## monoclinic CoGeIrSi(100) surface in #4, 4.6 Å film
optB88-vdW results
density of electronic states g(E) within roughly 0.2 eV on either side of the Fermi level: 0.587 states/eV per atom

## tetragonal titanium aluminum iodide (Ti₅AlI₂) in #139
PBE+D3(BJ) results
density of electronic states g(E) within roughly 0.2 eV on either side of the Fermi level: 1.014 states/eV per atom